formula & symmetry & case & method & density of states within about 0.4 eV of the Fermi level [states/eV per atom] \\
\hline
Hf$_{7}$C$_{2}$N$_{5}$ & I4/mmm & Mo$_\text{Hf}$ (site 3 of 4), x_Mo = 14.3% & rSCAN & 0.305 \\